First-principles data

harmonic transition-state theory on optB88-vdW//rev-vdW-DF2 predicts that the reaction Ru(C6H6)(chd)* → Ru(cyclo[CH2CHCHCHCHCH])(C6H6)* + H* on Ru(0001) precovered with 10.1 H per nm² (1.59 nm² cell, chd: 1,3-cyclohexadiene) (remark: the same calculation in rev-vdW-DF2 missed its lab check on clean surfaces' barriers; the search may have missed a lower arrangement of the layer; any barrier to entering the layer is left out; may be too fast, as any rise to the separated fragments isn't counted) has a log₁₀ of the reaction probability per gas-surface collision at 300 °C, without blocking by the layer of -1.3.
harmonic transition-state theory on optB88-vdW//rev-vdW-DF2 gives the reaction MoO2Br2* → MoO2Br* + Br* on Mo(110) precovered with 10.7 Si per nm² (1.12 nm² cell) (remark: the same calculation in rev-vdW-DF2 missed its lab check on clean surfaces' barriers; no saddle, as the path falls straight to the products; may be too fast, as any rise to the separated fragments isn't counted) a log10 of the reactive sticking coefficient at 300 °C of 0.0.